Simulation summary

[r2SCAN+U, with a whole hole] A-site-ordered perovskite YCu3Cr4O12, element: O, hole: whole (remark: may be 1 to 2 eV off in a magnet with no gap): O K-edge first inflection point (r2SCAN+U) = 529.3 eV, O K-edge first peak position (r2SCAN+U) = 529.8 eV, photon energy of the strongest O 1s X-ray absorption peak from r²SCAN+U = 543.5 eV